Formula	Case	Functional	Remark	Adsorption energy E$_{ads}$ (negative = bound) [eV]
HI adsorbed on Si-terminated tetragonal MoSi2(112) precovered with 6.5 I per nm²	1.24 nm² cell	rev-vdW-DF2	this method missed its lab check on clean surfaces; the surface itself rearranges; the layer has a lower arrangement that the search missed	-0.28